Compound  System  Method  Remark  Result
amorphous SiO2 with 4.1 OH per nm²  reaction O-H* + MoF6 → O-MoF5* + HF at a full inhibitor layer of acetylacetone (enol) (bound by Hacac → C5H7O2* + H*; 0.7 per nm²), 1.45 nm² cell, gas at 10 Pa  transition-state theory on rev-vdW-DF2//r2SCAN+rVV10  not checked against measurements; one patch of a glass that a learned potential made; the slab has a lower form; with estimated vibrations  log10(r_net / s⁻¹) per site at 250 °C, competing reactions neglected -1.9; log10(r_net / s⁻¹) per site at 400 °C, competing reactions neglected -1.3; log10(r_net / s⁻¹) per site at 550 °C, competing reactions neglected -0.8
wurtzite AlN with Be on 2.08% of the cation sites and O on 2.08% of the anion sites  relaxed lattice parameters and positions (zero stress), one Al47BeN47O SQS, no configurational averaging  r2SCAN+rVV10  -  volume per cation site 20.65 Å3; c-to-a ratio 1.600; mean internal coordinate u 0.3811